DFT results

DFT-r2SCAN gives a Zn atom (neighbours O at 1.94, 1.98, 1.99 and 2.44 Å; H at 1.78 Å; nearest metal Ga at 2.92 Å; 1.78 Å from the defect) at an O vacancy holding two H (charge 0; as two H on metals; the missing O was bonded to 2 In and 1 Zn; nearest metals In at 2.1 Å, In at 2.5 Å, Zn at 2.5 Å, Zn at 2.6 Å and Zn at 3.7 Å) in amorphous InGaZnO4 of low density (4.75 g/cm³) (remark: such values missed their lab check; a learned potential made the glass) a zinc-67 quadrupolar coupling C_Q of 14.3 MHz and a quadrupole asymmetry parameter η of 0.77.